Simulation summary

| compound | symmetry | system | theory | remark | γ_surf [J/m²] |
|---|---|---|---|---|---|
| CuGaMg₂S₄ | I4̄, No. 82 | (102)-oriented surface | r2SCAN meta-GGA | - | 0.63 |
| BeCrN₂ | R3m, No. 160 | (112̄0)-oriented surface, spin-restricted | r2SCAN meta-GGA | - | 2.98 |
| BFeMn | Ima2, No. 46 | (100)-oriented surface | r2SCAN meta-GGA | - | 2.59 |
| BaFe₃NaO₆ | Ia3̄, No. 206 | (321)-oriented surface | r²SCAN+U | may be polar | 0.83 |
| GeLa₂MgO₆ | P1̄, No. 2 | (11̄0)-oriented surface | r2SCAN meta-GGA | - | 1.37 |
| C₂Hf₈N₃ | C2/m, No. 12 | (221̄)-oriented surface | r2SCAN meta-GGA | - | 2.27 |
| CoCrSi₂Sm | P4/nmm, No. 129 | (103)-oriented surface | r2SCAN meta-GGA | - | 1.60 |
| Cl₄Mn₃Te₂ | P2₁/c, No. 14 | (100)-oriented surface | r²SCAN+rVV10 | - | 0.22 |